Computed values

compound  case  functional  remark  ΔE relative to on-surface O [eV]
Ir(111) with subsurface interstitial O  weakest-bound O at 15.5 atoms/nm² (9/cell), most stable subsurface site at depth ≤ 2.15 Å, others still adsorbed  BEEF-vdW on rescaled rev-vdW-DF2 geometries  the same calculation in rev-vdW-DF2 missed its lab check on pure metals; metastable, as a structure with a displaced host atom lies lower; reference state: metastable, as a structure with a displaced host atom lies lower  1.22